DFT results

| crystal | symmetry | system | theory | remark | result |
|---|---|---|---|---|---|
| Sn3SeTe2 | #139 | +0.5% [001] uniaxial strain | r2SCAN meta-GGA | - | V/N 31 Å³/atom |
| BaLuP2O8 | #164 | - | DFT (PBEsol) | - | lowest optical phonon frequency at Γ (imaginary shown as negative) 34.14 cm⁻¹ |
| cubic Pb2ScNbO6 | Fm-3m | - | MS2 | - | E_form -2.4 eV/atom |
| Hf2Te3SCl4 | #8 | - | SevenNet-l3i5+D3(BJ) (machine-learned potential) | - | V/N 26 Å³/atom |
| SnTi3C2Se2 | P3m1 | at 4 GPa | DFT (PBEsol) | - | calculated VBM–CBM gap 0.0 eV |
| KNbSe2 | #194 | - | DFT-LDA | - | E_form -1.1 eV/atom |
| CO | #62 | under 2 GPa pressure | HSE06+D3 | - | average electron effective mass 1.07 m0 |
| Ge2Se3 | #148 | - | r2SCAN+rVV10 | doubtful: it includes the strain energy of another functional's geometry | E_form -0.1 eV/atom |
| SiTe2 | #205 | - | DFT (PBEsol) | - | DOS near E_F (about ±0.4 eV) 0.538 states/eV per atom |
| C4H8N2O4 | C2/m | - | DD-r2SCANH | - | calculated VBM–CBM gap 6.6 eV |
| CoV | #221 | - | PBEsol+SOC | - | DOS near E_F (about ±0.2 eV) 1.084 states/eV per atom; maximum local spin moment 1.175 μ_B; maximum absolute site-resolved orbital moment m_orb 0.037 μ_B |
| Ta2Zn2C | #166 | - | DFT-LDA | doubtful: it includes the strain energy of another functional's geometry | E_form -0.2 eV/atom |